With r2SCAN meta-GGA, we obtain for cubic LaGaF6 (Fm-3m) a bulk-to-shear modulus ratio of 2.78, a longitudinal acoustic velocity of 5.93 km s⁻¹, a vt of 2.93 km s⁻¹, a mean sound velocity vm of 3.28 km s⁻¹, a Debye temperature of 368 K and a κL,min of 0.93 W m-1 K-1.